According to LAK on r²SCAN geometries, an H atom (neighbours In at 1.72 Å (which has 4 O); nearest O at 2.46 and 2.97 Å) at interstitial H (charge -1; as H on metal; nearest metals In at 1.7 Å, Zn at 2.7 Å, In at 2.7 Å, Zn at 3.9 Å and Ga at 3.9 Å) in InGaZnO4 in a low-density amorphous state at 5.53 g/cm³ (remark: such values missed their lab check, which had only other elements; a learned potential made the glass; usually not the lowest form at this charge; includes a lasting rearrangement of the glass) has a quadrupole coupling C_Q of ²H of 0.059 MHz and a field-gradient asymmetry η of 0.07.